{"compound": "ordered Al0.5In0.5As0.25Sb0.75", "space_group": "C2, No. 5", "method": "r2SCAN+D3(BJ)", "remark": "doubtful: it includes the strain energy of another functional's geometry", "alloy formation enthalpy from the I-42m parent compounds In4AsSb3 and Al4AsSb3 [meV atom⁻¹]": -0.406}
{"compound": "ordered Al0.25In0.75As0.25Sb0.75", "space_group": "Cm, No. 8", "method": "OFR2", "alloy formation enthalpy from the I-42m parent compounds In4AsSb3 and Al4AsSb3 [meV atom⁻¹]": 2.861}